- diamond cubic Si, carbon-platinum pair (CSi–PtSi), charge 0, C3v symmetry, local vibrational mode: the highest of 2, 2-fold degenerate: r2SCAN Δω_harm (¹²C→¹³C at defect C) -18.9 cm⁻¹
- 4H-SiC [P63mc], interstitial C next to interstitial O, 4H polytype, charge 0, C1 symmetry, local vibrational mode: the 2nd highest of 6: r2SCAN Δω_harm (¹²C→¹³C at defect C) -9.0 cm⁻¹, isotopic shift in harmonic frequency when the defect's ¹⁶O is replaced by ¹⁸O -8.8 cm⁻¹, change in harmonic vibrational frequency when carbon-13 replaces one carbon-12 atom 1.48 Å from the defect's oxygen -16.2 cm⁻¹